Calculated properties

HSE06 run on Pd2Ni6N [Fm-3m], (111) surface, 8.4 Å film (remark: doubtful: it includes the strain energy of another functional's geometry) finished: surface energy per unit area = 1.71 J m-2
HSE06 run on Al₆CuAgNi₂ [P3m1], (112̄0) face, 8.2 Å slab (remark: doubtful: it includes the strain energy of another functional's geometry) finished: surface energy per unit area = 1.31 J m-2
SevenNet-l3i5 (machine-learned potential) run on Ca₇Ba₂ [P3̄1m], (101̄0) face, 11.9 Å slab finished: surface energy per unit area = 0.22 J m-2
OFR2 run on MgBaO₂ [P4/nmm], (100) face, 11.8 Å slab finished: surface energy per unit area = 0.99 J m-2
PBEsol run on CoPbO6At [P312], (11-20) surface, 5.2 Å film finished: surface energy per unit area = 0.51 J m-2
BLYP run on AlCr₅ [P4/mmm], (101) face, 8.2 Å slab (remark: doubtful: it includes the strain energy of another functional's geometry) finished: surface energy per unit area = 2.93 J m-2
r2SCAN+SOC run on Fe2AlSi [P4/mmm], (110) surface, 3.9 Å film finished: surface energy per unit area = 1.70 J m-2
PET-OMat-S (machine-learned potential) run on Hf5Ru4Co [P4/mmm], (101) surface, 6.3 Å film finished: surface energy per unit area = 2.41 J m-2
r2SCAN run on AlCo₆Fe₅ [Immm], (001) face, 11.9 Å slab finished: surface energy per unit area = 2.86 J m-2
PBEsol+D3 run on GaInCu₂Se₂Te₂ [C2], (100) face, 11.8 Å slab (remark: doubtful: it includes the strain energy of another functional's geometry) finished: surface energy per unit area = 0.82 J m-2
HISS run on HgTi [P4/mmm], (110) face, 12.7 Å slab (remark: doubtful: it includes the strain energy of another functional's geometry) finished: surface energy per unit area = 1.17 J m-2
PET-OMAD-S (machine-learned potential) run on Mo₆W₃V₂Nb [Cmmm], (010) face, 14.0 Å slab finished: surface energy per unit area = 3.67 J m-2
HSEsol run on Pd₂Cr₂C [R3̄m], (101̄1) face, 4.8 Å slab (remark: doubtful: it includes the strain energy of another functional's geometry) finished: surface energy per unit area = 0.98 J m-2
EAM (force field) run on Ni₃Co₂Fe₃ [P4mm], (110) face, 8.6 Å slab finished: surface energy per unit area = 1.80 J m-2
rev-vdW-DF2 run on Ba2SrPd [Immm], (010) surface, 6.1 Å film (remark: doubtful: it includes the strain energy of another functional's geometry) finished: surface energy per unit area = 0.41 J m-2
PBEsol run on MoHfGe [Pnma], (001) face, 4.1 Å slab finished: surface energy per unit area = 2.40 J m-2